{"formula": "NaY2FeO6", "sg": "R-3", "case": "+1.5% uniaxial strain along [0001]", "xc": "DFT (PBEsol)", "harmonic mean of the directional hole effective masses [mₑ]": 4.118, "highest spin magnetic moment among all atomic sites [Bohr magnetons]": 2.382, "total energy per atom referenced to zero strain [meV/atom]": 0.906, "uniaxial stress (tension positive) [GPa]": 2.009}
{"formula": "smithsonite (zinc(II) carbonate)", "case": "-0.8% biaxial strain in the (0001) plane", "xc": "DFT (r2SCAN)", "harmonic mean of the directional hole effective masses [mₑ]": 1.680, "total energy per atom referenced to zero strain [meV/atom]": 1.134, "average in-plane stress (σxx + σyy)/2 (tensile > 0) [GPa]": -2.458}
{"formula": "LiAuRe2O8", "sg": "I-4", "xc": "DFT (r2SCAN)", "remark": "doubtful", "harmonic mean of the directional hole effective masses [mₑ]": 2.744}
{"formula": "YSc₃AlN₅", "sg": "Cm", "xc": "DFT (r2SCAN)", "harmonic mean of the directional hole effective masses [mₑ]": 0.428}